{"compound": "KY2S3", "space_group": "P-3m1", "method": "r2SCAN+rVV10", "minimum plasma frequency over polarization directions [eV]": 0.74, "solar absorptance α_s (flat surface) [%]": 64, "localized surface plasmon resonance quality factor −ε_1/ε_2 at 633 nm": 0.25, "reflectivity at 633 nm [%]": 28}